Calculated properties

Crystal; Case; Theory; Remark; Result
bilayer of WSSe (S-W-Se from the bottom) on MoSSe (Se-Mo-S from the bottom) in AbA CbC stacking; stacking order: bottom → top, anions: uppercase, in-plane lattices: strained to match; optB86b-vdW; not checked against measurements; "valence band edge referenced to the upper vacuum level -4.771 eV; conduction band minimum relative to the top vacuum level -3.788 eV"
amorphous SiO2 surface with 4.1 OH groups per nm²; "band of the scissor of CH2 bonded to C and N (mixed with the antisymmetric deformation of CH3 bonded to N; the higher in wavenumber of 2 such; one mode per cell) at the reacting site before the step O-H* + O-Hf(NEtMe)3* → (O)2Hf(NEtMe)2* + HNEtMe (earlier: Hf(NEtMe)4 binds at O-H and loses NEtMe as HNEtMe), cell area 1.5 nm²"; DFT-PBEsol; "not checked against measurements; one small patch, and a learned potential made the glass"; IR intensity per cell with the field normal to the surface 0.9 km/mol
Ru (0001), bare; "tetrakis(dimethylamido)hafnium adsorbed on a full inhibitor layer of CF3COOH (bound by CF3COOH → C2O2F3* + ½ H2; 6.3 per nm²), 1.57 nm² supercell"; transition-state theory on optB88-vdW//r2SCAN+rVV10; "not checked against measurements; the adsorbed precursor is ionized, so this holds only at about one per cell; with estimated vibrations"; "activation energy for molecular desorption from the Arrhenius equation at 250 °C 1.07 eV; common logarithm of k_des in s⁻¹ for the molecularly adsorbed species leaving intact at 150 °C 6.3; common logarithm of k_des in s⁻¹ for the molecularly adsorbed species leaving intact at 250 °C 8.8; common logarithm of k_des in s⁻¹ for the molecularly adsorbed species leaving intact at 350 °C 10.4"
beta-silicon carbide; Cd-for-Si substitution (CdSi), 1 × 10^20 defects per cm^3, each with charge +1 and 3 unpaired electrons, no phonon scattering by free carriers; HSE06 (partly with r2SCAN force constants) + T-matrix and Boltzmann transport; "the same calculation in r2SCAN missed its lab check on dopants that give free carriers; the defect's scattering is probably a little low; leaves out scattering by the defect's spin or reorientation; from a small supercell, whose images affect the defect strongly"; "average phonon-defect scattering rate at 2 THz 1.6 ns⁻¹; average phonon-defect scattering rate at 3 THz 35 ns⁻¹; average phonon-defect scattering rate at 4 THz 640 ns⁻¹; average phonon-defect scattering rate at 6 THz 53 ns⁻¹; average phonon-defect scattering rate at 8 THz 89 ns⁻¹; average phonon-defect scattering rate at 12 THz 100 ns⁻¹"
V_In + H near the interface of a-Al2O3 on a-In3GaZn2O8; a-In3GaZn2O8 side of interface 1, d = 2.3 Å; DFT (r2SCAN); "one site in one model; one charge is only metastable; the glass itself may hold the carrier; the passivant doesn't stay bonded at the defect; the defect moves or rebonds away from this site; the same calculation in HSE06 missed its lab check"; thermodynamic transition level ε(+2/+1) relative to the valence band maximum of amorphous In3GaZn2O8 -0.22 eV
amorphous In-Ga-Zn oxide (In:Ga:Zn = 2:1:1); O atom (neighbours Ga at 1.82 Å (which has 4 O), Zn at 1.91 Å (4 O), In at 2.18 Å (6 O)), defect-free, quenched sample 3, 1 eV broadening, energy scale calibrated to ZnO's measured peak; r2SCAN with a full core hole; "not checked against measurements; a learned potential made the glass"; "O K-edge absorption cross section at the 1st of 3 peaks 0.89 Mb; X-ray absorption cross-section σ at the 2nd of 3 O K-edge peaks 0.94 Mb; peak absorption cross section σ_peak at the oxygen K edge (3rd peak out of 3) 0.41 Mb"
O vacancy with added NH near the interface of Si4O5N2 on Si(001); a-Si4O5N2 side of interface 1, d = 0.3 Å; hybrid DFT (HSE06); "one site in one model; the passivant doesn't stay bonded at the defect"; "net spin moment, q = -1 1 μB; largest Hirshfeld-projected spin on any one atom, an Si atom, charge state -1 0.18 μB"
gas-phase dissociative ionization e⁻ + InHMe2 → InHMe + CH3⁺ + 2 e⁻; -; B2GP-PLYP-D3(BJ)//ωB97X-D3(BJ); not checked against measurements; 0 K thermochemical threshold energy 12.44 eV
reaction InHI2(g) → InHI(g) + I(g); -; r2SCAN-D4//ωB97X-D3(BJ); not checked against measurements; BDE at 0 K 2.74 eV
C2H5* → CH3* + CH2* step on the Si-terminated PtSi(011) surface, indexed with b < a < c; -; harmonic transition-state theory on RPBE//rev-vdW-DF2; -; "log10(k_1/s⁻¹), forward step, T = 200 °C -14.4; log10(k_1/s⁻¹), forward step, T = 300 °C -9.7; log10(k_1/s⁻¹), forward step, T = 400 °C -6.3; log10 of the backward rate constant in site⁻¹ s⁻¹ at 300 °C and unit coverages -6.9"
a-InGaZnO4 obtained at a quenching rate of 3 K ps⁻¹; "In atom (neighbours O at 2.10, 2.15, 2.15, 2.15, 2.21 and 2.52 Å; nearest metal Zn at 2.92 Å; 3.08 Å from the defect) at interstitial H (charge 0; as H on metal; nearest metals Zn at 1.8 Å, Zn at 2.1 Å, In at 2.6 Å, Zn at 2.8 Å and In at 3.1 Å)"; HSE06 on r2SCAN geometries; "a learned potential made the glass; the structure isn't a minimum in HSE06; this form is never the stable one in HSE06"; "s-channel spin population in the atom's projector augmented-wave sphere -0.001 electrons; p-electron spin moment of the atom within its PAW sphere -0.001 electrons; l = 2 spin population in the atom's PAW augmentation sphere 0.000 electrons"
barium-doped HfO2 in the polar Pca2_1 phase, Ba on 3.12% of cation sites with compensating V_O on 1.56% of O sites; uniform switching with polar-spacer interchange, (001) film, ε_biax = 0%, one quasirandom Hf31BaO63 cell; r2SCAN+rVV10; -; "volume per cation at the transition state 33.87 Å3; computed energy gap (at the transition state) 4.35 eV"
gas-phase ion-pair dissociation e⁻ + ReCl4 → ReCl3⁺ + Cl⁻ + e⁻; -; B2GP-PLYP-D3(BJ)//ωB97X-D3(BJ); not checked against measurements; 0 K thermochemical threshold energy 7.96 eV
reaction SiH4* + Cl* → SiH3* + HCl* on Co/Si-terminated CoSi(100) precovered with 8.5 Cl per nm²; surface cell area 1.17 nm²; optB88-vdW//rev-vdW-DF2; "the same calculation in rev-vdW-DF2 missed its lab check on clean surfaces' barriers; the barrier may be too high, as the path starts above the reactants' lowest state; the surface itself rearranges; the layer rearranges into a higher form than its reference, and a lower one may exist; it binds differently on the clean surface"; ΔE_TS relative to the clean surface (gas-phase reference for both) 3.69 eV
single gas-phase pair of neutral Sr and Zr atoms; lowest state identified, spin-unrestricted SCF; scalar-relativistic r2SCAN; -; "⟨S²⟩ value at R = 1.3 Å 6.01; ⟨S²⟩ value at R = 1.4 Å 6.01; ⟨S²⟩ value at R = 1.5 Å 6.01; ⟨S²⟩ value at R = 1.6 Å 6.02; ⟨S²⟩ value at R = 1.8 Å 6.04; ⟨S²⟩ value at R = 2 Å 6.11"
bare, unpassivated (10-10) AlN; "C atom (in C3H9Si; bonded to 3 H and Si, and to Al of the surface) of reacted SiMe3Cl (split into C3H9Si (on Al and N) and Cl (on Al)), adsorbed at an areal density of 1.08/nm²"; r2SCAN+rVV10; other products may be lower; "C–H bond length 1.10 Å; C–Si bond length 1.95 Å; adsorbate–surface C–Al bond length 2.26 Å; z − z(top heavy atom of the adsorbate-free surface) 2.1 Å"
Hacac adsorbed on Al/Sc-terminated Al3Sc(111); Hacac: acetylacetone (enol); rev-vdW-DF2; -; "d_min(O–Al), adsorbate O to surface Al 1.88 Å; d_min(O–Sc), adsorbate O to surface Sc 2.17 Å; d_min(C–Al), adsorbate C to surface Al 2.14 Å; longest C-C bond length in the adsorbate 1.52 Å; maximum C–O bond distance in the adsorbate 1.51 Å"
interstitial H in amorphous Ga2O3; 180-atom sample no. 8; DFT (r2SCAN); "a learned potential made the glass; the activation energy is too high, to judge by measurements"; long-range migration barrier from the lowest-energy site, charge state +1 1.30 eV
surface V_Ca on CaSi(001) (CrB prototype, Ca/Si termination); unreconstructed; DFT-PBEsol; "the same calculation in r2SCAN missed its lab check on pure metals' adatoms; its lowest form is Si vacancy plus Si on Ca's site; this ideal face wouldn't be stable in equilibrium"; "migration barrier along [100] 1.68 eV; energy barrier for migration parallel to [100] from the lowest metastable minimum on the path 0.83 eV"
the reaction RhI3* → RhI2* + I* on Al/Rh-terminated RhAl(110); -; RPBE//rev-vdW-DF2; -; "activation energy from the adsorbed reactant 0.07 eV; transition-state energy relative to the gas-phase reactant -4.30 eV"
bare W(110); "C atom (bonded to H and 2 C, and to W of the surface; C-C 1.43 to 1.47 Å, C-surface W 2.20 Å; one of 3 alike) of intact adsorbed benzene, coverage 0.88 per nm²"; PBEsol ΔSCF on r2SCAN+rVV10 geometries; not checked against measurements; core-level C 1s binding-energy shift (relative to C bonded to H and 2 C in gaseous C6H6, after adding the adsorbate-free surface's work function) -1.52 eV
SiH3(NiPr2) adsorbed on hydroxylated wurtzite ZnO(10-10), with 3.0 terminal OH, 3.0 bridging OH and 3.0 H2O per nm²; coverage 0.75 per nm², reacted: SiC6H18N (with H from the surface, on O), 1 Si-H bond opened and 1 N-H bond formed; r2SCAN+rVV10; "not checked against measurements; other products may be lower"; reactive adsorption energy relative to the gas-phase molecule (negative = exothermic) -1.00 eV
p(2×1)-O/Mo(110) (0.5 ML, threefold hollow); "C atom (bonded to O and Co, and to 3 Mo of the surface; one of 2 alike) of intact adsorbed CoCp(CO)2, adsorbed at an areal density of 0.89/nm²"; PBEsol ΔSCF on r2SCAN+rVV10 geometries; its lab check passed, but had no case like this; binding energy E_b of the carbon 1s level with respect to the Fermi energy after calibration to one experimental line 285.07 eV
the gas-phase dissociation SiHFBr2 → SiFBr2 + H; -; PBE0-D3(BJ)//ωB97X-D3(BJ); not checked against measurements; BDE at 0 K 3.67 eV